First-principles data

[ωB97M-V//ωB97X-D3(BJ)] gas-phase dissociative ionization e⁻ + HfCl4(OMe2) → HfCl4 + Me2O⁺ + 2 e⁻ (remark: not checked against measurements): thermodynamic energy threshold E_thr at 0 K = 10.52 eV